Calculated properties

Q: What does LAK on r2SCAN geometries give for an O atom (bonded to 2 In and 1 Ga; 3.36 Å from the defect) at an O vacancy holding two H (charge +2; as one H on metal and a hydroxyl; the missing O was bonded to 1 In, 1 Ga and 1 Zn; nearest metals Ga at 1.8 Å, In at 2.4 Å, Zn at 2.5 Å, Zn at 3.0 Å and Ga at 3.6 Å) in amorphous-phase InGaZnO₄ (remark: such values missed their lab check; a learned potential made the glass)?
A: The ¹⁷O C_Q is 5.94 MHz.